First-principles data

According to r2SCAN, rhombohedral CuIr₃ (space group R3̄m, no. 166) has an Ir 5d orbital occupancy per atom of 7.9, a centroid of the occupied Ir 5d PDOS (EF = 0) of -3.83 eV, a Cu 3d orbital occupancy per atom of 9.7 and a centroid of the occupied Cu 3d PDOS (EF = 0) of -2.93 eV.
At the r2SCAN level, Sc2Cu2Sn (space group Cmmm) shows a Sc 3d orbital occupancy per atom of 1.9, a centroid of the occupied Sc 3d PDOS (EF = 0) of -2.02 eV, a Cu 3d orbital occupancy per atom of 9.7, a centroid of the occupied Cu 3d PDOS (EF = 0) of -3.54 eV, a Sn 5s orbital occupancy per atom of 1.5 and a centroid of the occupied Sn 5s PDOS (EF = 0) of -7.80 eV.
According to r2SCAN, orthorhombic Rh₆Ti₅V (space group Immm, no. 71) has a Ti 3d orbital occupancy per atom of 2.8, a centroid of the occupied Ti 3d PDOS (EF = 0) of -2.63 eV, a V 3d orbital occupancy per atom of 3.8, a centroid of the occupied V 3d PDOS (EF = 0) of -1.83 eV, a Rh 4d orbital occupancy per atom of 8.3 and a centroid of the occupied Rh 4d PDOS (EF = 0) of -3.36 eV.
At the r2SCAN level, Sc4InAlN2 (space group P-6m2) shows an Al 3p orbital occupancy per atom of 2.4, a centroid of the occupied Al 3p PDOS (EF = 0) of -1.96 eV, a N 2p orbital occupancy per atom of 4.2 and a centroid of the occupied N 2p PDOS (EF = 0) of -4.10 eV.
According to r2SCAN, orthorhombic Fe₆NiV₅ (space group Immm, no. 71) has a V 3d orbital occupancy per atom of 3.9, a centroid of the occupied V 3d PDOS (EF = 0) of -2.45 eV, a Fe 3d orbital occupancy per atom of 6.7, a centroid of the occupied Fe 3d PDOS (EF = 0) of -3.12 eV, a Ni 3d orbital occupancy per atom of 8.8 and a centroid of the occupied Ni 3d PDOS (EF = 0) of -2.32 eV.
At the r2SCAN level, tetragonal Cu₂NbPd₅ (space group I4/mmm, no. 139) shows a Nb 4d orbital occupancy per atom of 3.9, a centroid of the occupied Nb 4d PDOS (EF = 0) of -3.38 eV, a Pd 4d orbital occupancy per atom of 9.3, a centroid of the occupied Pd 4d PDOS (EF = 0) of -3.41 eV, a Cu 3d orbital occupancy per atom of 9.8 and a centroid of the occupied Cu 3d PDOS (EF = 0) of -2.32 eV.
According to r2SCAN, tetragonal Ag₄Lu (space group I4/m, no. 87) has a Lu 5d orbital occupancy per atom of 2.4, a centroid of the occupied Lu 5d PDOS (EF = 0) of -2.66 eV, a Lu 4f orbital occupancy per atom of 14, a centroid of the occupied Lu 4f PDOS (EF = 0) of -5.37 eV, an Ag 4d orbital occupancy per atom of 9.8 and a centroid of the occupied Ag 4d PDOS (EF = 0) of -5.11 eV.
At the r²SCAN+rVV10 level, tetragonal Cs₅IS₂ (space group I4/mcm, no. 140) shows a Cs 5p orbital occupancy per atom of 5.9, an occupied Cs 5p band centre relative to the VBM of -8.59 eV, a S 3p orbital occupancy per atom of 5.4, an occupied S 3p band centre relative to the VBM of -0.36 eV, an I 5p orbital occupancy per atom of 5.7 and an occupied I 5p band centre relative to the VBM of -2.70 eV.
At the r²SCAN+U level, orthorhombic B₂Ni₅O₁₀V (space group Pmc2₁, no. 26) shows an O 2p orbital occupancy per atom of 5.1 and a centroid of the occupied O 2p PDOS (EF = 0) of -4.39 eV.
At the r2SCAN level, Li2CuH3 (space group C2/c) shows a Cu 3d orbital occupancy per atom of 9.8, an occupied Cu 3d band centre relative to the VBM of -2.51 eV, a H 1s orbital occupancy per atom of 1.5 and an occupied H 1s band centre relative to the VBM of -4.16 eV.
At the r2SCAN level, orthorhombic Ag₄Ge₄Y₃ (space group Immm, no. 71) shows a Ge 4p orbital occupancy per atom of 3.3 and a centroid of the occupied Ge 4p PDOS (EF = 0) of -2.86 eV.
According to r2SCAN, rhombohedral AuLa₃Ni₈ (space group R3m, no. 160) has an Au 5d orbital occupancy per atom of 9.6 and a centroid of the occupied Au 5d PDOS (EF = 0) of -4.75 eV.
At the r²SCAN+rVV10 level, tetragonal AsLa₅Te₄ (space group I4/mmm, no. 139) shows a La 5d orbital occupancy per atom of 2.1, a La 4f orbital occupancy per atom of 0.2, a centroid of the occupied La 4f PDOS (EF = 0) of -2.07 eV, an As 4s orbital occupancy per atom of 1.5, a centroid of the occupied As 4s PDOS (EF = 0) of -10.54 eV and an As 4p orbital occupancy per atom of 3.8.
At the r²SCAN+U level, tetragonal O₃PbV shows a Pb 6s orbital occupancy per atom of 1.8, an occupied Pb 6s band centre relative to the VBM of -6.19 eV, a Pb 6p orbital occupancy per atom of 1.0, an occupied Pb 6p band centre relative to the VBM of -4.09 eV, a V 3d orbital occupancy per atom of 3.0 and an occupied V 3d band centre relative to the VBM of -3.59 eV.
According to r2SCAN, Y12Ni6In (space group Im-3) has an In 5p orbital occupancy per atom of 2.7 and a centroid of the occupied In 5p PDOS (EF = 0) of -1.46 eV.
At the r2SCAN level, rhombohedral AsF₆Rb₃ (space group R3, no. 146) shows a Rb 4p orbital occupancy per atom of 6.0, an occupied Rb 4p band centre relative to the VBM of -9.00 eV, an As 4s orbital occupancy per atom of 1.7, an occupied As 4s band centre relative to the VBM of -6.99 eV, an As 4p orbital occupancy per atom of 1.3 and an occupied As 4p band centre relative to the VBM of -4.91 eV.
At the r2SCAN level, monoclinic Ir₂Ni₃Rh₃ (space group C2/m, no. 12) shows a Ni 3d orbital occupancy per atom of 8.7, a centroid of the occupied Ni 3d PDOS (EF = 0) of -2.12 eV, a Rh 4d orbital occupancy per atom of 8.2, a centroid of the occupied Rh 4d PDOS (EF = 0) of -3.26 eV, an Ir 5d orbital occupancy per atom of 7.9 and a centroid of the occupied Ir 5d PDOS (EF = 0) of -3.75 eV.
At the r²SCAN+rVV10 level, SnS2 (space group I-42d) shows a Sn 5s orbital occupancy per atom of 1.2, an occupied Sn 5s band centre relative to the VBM of -8.07 eV, a Sn 5p orbital occupancy per atom of 2.0, a S 3p orbital occupancy per atom of 4.6 and an occupied S 3p band centre relative to the VBM of -1.90 eV.
At the r²SCAN+U level, NiPtF6 (space group P-31c) shows a Ni 3d orbital occupancy per atom of 8.1, an occupied Ni 3d band centre relative to the VBM of -2.28 eV, a Pt 5d orbital occupancy per atom of 7.4, an occupied Pt 5d band centre relative to the VBM of -3.20 eV, a F 2p orbital occupancy per atom of 5.6 and an occupied F 2p band centre relative to the VBM of -3.69 eV.
At the r2SCAN level, triclinic Cu₇NiZn₄ (space group P1̄, no. 2) shows a Ni 3d orbital occupancy per atom of 9.0, a centroid of the occupied Ni 3d PDOS (EF = 0) of -1.48 eV, a Cu 3d orbital occupancy per atom of 9.8, a centroid of the occupied Cu 3d PDOS (EF = 0) of -3.21 eV, a Zn 3d orbital occupancy per atom of 10 and a centroid of the occupied Zn 3d PDOS (EF = 0) of -7.77 eV.
At the r2SCAN level, tetragonal CuNiPtTa (space group I4̄m2, no. 119) shows a Cu 3d orbital occupancy per atom of 9.7 and a centroid of the occupied Cu 3d PDOS (EF = 0) of -3.71 eV.
At the r2SCAN level, tetragonal BeO₄S (space group I4̄, no. 82) shows a S 3p orbital occupancy per atom of 1.2, an occupied S 3p band centre relative to the VBM of -6.19 eV, an O 2p orbital occupancy per atom of 4.9 and an occupied O 2p band centre relative to the VBM of -2.66 eV.
At the r2SCAN level, tetragonal Al₅IrLa (space group P4/mmm, no. 123) shows an Al 3p orbital occupancy per atom of 2.0 and a centroid of the occupied Al 3p PDOS (EF = 0) of -3.33 eV.
According to r2SCAN, rhombohedral AlO₂Pd (space group R3̄m, no. 166) has a Pd 4d orbital occupancy per atom of 8.9, a centroid of the occupied Pd 4d PDOS (EF = 0) of -2.59 eV, an Al 3p orbital occupancy per atom of 0.7, a centroid of the occupied Al 3p PDOS (EF = 0) of -6.15 eV, an O 2p orbital occupancy per atom of 5.1 and a centroid of the occupied O 2p PDOS (EF = 0) of -5.29 eV.
According to r2SCAN, cubic Co₄MgTb (space group F4̄3m, no. 216) has a Tb 5d orbital occupancy per atom of 2.9, a centroid of the occupied Tb 5d PDOS (EF = 0) of -2.64 eV, a Co 3d orbital occupancy per atom of 7.8 and a centroid of the occupied Co 3d PDOS (EF = 0) of -2.54 eV.
At the r2SCAN level, tetragonal As₄CuLa₂Rh₃ (space group P4̄m2, no. 115) shows a La 5d orbital occupancy per atom of 2.2, a centroid of the occupied La 5d PDOS (EF = 0) of -2.78 eV, a La 4f orbital occupancy per atom of 0.2, a centroid of the occupied La 4f PDOS (EF = 0) of -1.84 eV, a Rh 4d orbital occupancy per atom of 8.3 and a centroid of the occupied Rh 4d PDOS (EF = 0) of -2.81 eV.
At the r²SCAN+rVV10 level, C4H2BrIN2 (space group Pnma) shows an I 5p orbital occupancy per atom of 4.9, an occupied I 5p band centre relative to the VBM of -1.41 eV, a Br 4p orbital occupancy per atom of 5.0 and an occupied Br 4p band centre relative to the VBM of -2.51 eV.
According to r²SCAN+rVV10, C10H8CdCl2N2 (space group Pban) has a C 2p orbital occupancy per atom of 2.8, an occupied C 2p band centre relative to the VBM of -4.60 eV, a Cl 3p orbital occupancy per atom of 5.7 and an occupied Cl 3p band centre relative to the VBM of -1.09 eV.
According to r2SCAN, rhombohedral AlLaMg₂Pt₄ (space group R3̄m, no. 166) has a La 5d orbital occupancy per atom of 2.1, a centroid of the occupied La 5d PDOS (EF = 0) of -2.17 eV, a La 4f orbital occupancy per atom of 0.2, a centroid of the occupied La 4f PDOS (EF = 0) of -1.73 eV, a Pt 5d orbital occupancy per atom of 9.2 and a centroid of the occupied Pt 5d PDOS (EF = 0) of -3.24 eV.
At the r2SCAN level, cubic InIrRhTi (space group F4̄3m, no. 216) shows a Ti 3d orbital occupancy per atom of 2.7, a centroid of the occupied Ti 3d PDOS (EF = 0) of -2.99 eV, a Rh 4d orbital occupancy per atom of 8.4, a centroid of the occupied Rh 4d PDOS (EF = 0) of -3.17 eV, an Ir 5d orbital occupancy per atom of 8.1 and a centroid of the occupied Ir 5d PDOS (EF = 0) of -3.40 eV.
According to r2SCAN, tetragonal Ca₂CuRh₃Sn₄ (space group P4̄m2, no. 115) has a Rh 4d orbital occupancy per atom of 8.6, a centroid of the occupied Rh 4d PDOS (EF = 0) of -2.38 eV, a Cu 3d orbital occupancy per atom of 9.8, a centroid of the occupied Cu 3d PDOS (EF = 0) of -3.29 eV, a Sn 5s orbital occupancy per atom of 1.5 and a centroid of the occupied Sn 5s PDOS (EF = 0) of -7.86 eV.
According to r2SCAN, rhombohedral CuGaRu₂Sc₄ (space group R3̄m, no. 166) has a Ga 4s orbital occupancy per atom of 1.2, a centroid of the occupied Ga 4s PDOS (EF = 0) of -6.90 eV, a Ga 4p orbital occupancy per atom of 2.6 and a centroid of the occupied Ga 4p PDOS (EF = 0) of -2.47 eV.